Computed values

## CuTlSe in P4/nmm, point defect V_{Tl}^{×}, 24 atoms per supercell, pure elements as reference
vdW-DF3-opt1 results
remark: doubtful: it includes the strain energy of another functional's geometry
defect formation energy: 0.4 eV

## AuSr8As5 in I-4, point defect V_{Sr}^{×} (site 1 of 2), 28 atoms per supercell, pure elements as reference
HSE results
remark: doubtful: it includes the strain energy of another functional's geometry
defect formation energy: 4.1 eV

## PtWNb14 in Cmmm, point defect V_{Nb}^{×} (site 2 of 6), 32 atoms per supercell, pure elements as reference
r²SCAN+D3(BJ) results
defect formation energy: 3.2 eV

## AlAg2BaSe4 in I222, point defect Ag_{Al}^{×}, 32 atoms per supercell, pure elements as reference
r²SCAN+D3(BJ)-ATM results
defect formation energy: 3.8 eV

## Ga2SeS in Cm, point defect Ga_{Se}^{×} (site 2 of 3), 36 atoms per supercell, pure elements as reference
r²SCAN+D3(BJ) results
defect formation energy: 3.3 eV

## rhombohedral ScF3 in R-3c, point defect H_{i}^{×}, Sc-rich environment, 32 atoms per supercell
HSE results
remark: doubtful: it includes the strain energy of another functional's geometry
defect formation energy: 2.4 eV

## tetragonal BiOBr, point defect V_{O}^{×}, 24 atoms per supercell, pure elements as reference
HSE06+D3(BJ) results
remark: doubtful: it includes the strain energy of another functional's geometry
defect formation energy: 3.9 eV

## NiYSi in I41md, point defect V_{Ni}^{×}, 30 atoms per supercell, pure elements as reference
BEEF-vdW results
remark: doubtful: it includes the strain energy of another functional's geometry
defect formation energy: 1.8 eV